{"formula": "ZnSnO3 glass", "case": "reaction Sn-O + NH3 → Sn-NH2 + H-O of one molecule with one Sn-O bond, product, representative 2.04 Å bond, attacked Sn with 6 O neighbours, leaving O with 2 Sn + 1 Zn neighbours at 127° and 128° to the bond", "xc": "r²SCAN+rVV10", "remark": "a learned potential made the glass; other bonds change too", "distance from the attacked Sn to the leaving O [Å]": 3.44, "distance from the attacked Sn to the molecule's N [Å]": 2.25, "distance from the molecule's N to the transferred H [Å]": 2.66, "distance from the leaving O to the transferred H [Å]": 1.00}